Simulation summary

| compound | system | method | remark | transition-state energy relative to the separately adsorbed reactants [eV] |
|---|---|---|---|---|
| the reaction MoO2I2* + H* → MoO2I* + HI* on Mo(321) precovered with 10.8 H per nm² | 1.11 nm² cell | rev-vdW-DF2 | this method missed its lab check on clean surfaces' barriers; the layer rearranges into a higher form than its reference, and a lower one may exist; it may split as it lands; the path's real top is probably higher; only an estimate, as no saddle converged | 2.21 |
| the reaction N2H4* + F* → NH2NH* + HF* on Ir(211) precovered with 12.8 F per nm² | 1.09 nm² cell | RPBE//rev-vdW-DF2 | the layer rearranges into a higher form than its reference, and a lower one may exist | 1.58 |